First-principles data

Crystal	Case	Theory	Remark	Interaction energy (1.3 Å apart) [eV]	Interaction energy (1.4 Å apart) [eV]	Interaction energy (1.5 Å apart) [eV]	Interaction energy (1.6 Å apart) [eV]	Interaction energy (1.8 Å apart) [eV]	Interaction energy (2 Å apart) [eV]
two-atom system of uncharged Sc and Hg in free space	pair energy minus the sum of the isolated-atom energies, lowest state found	scalar-relativistic ωB97M-V	not checked against measurements	50.77	34.98	24.51	17.25	8.650	4.394